Computed values

Y$_{2}$Si [Pnma] / r2SCAN / enthalpy of formation -0.64 eV/atom
CaGeSe$_{2}$ [Pm] / a fit to the RPA's screening (on r²SCAN's bands) / inverse range of the dielectric screening 1.20 Å⁻¹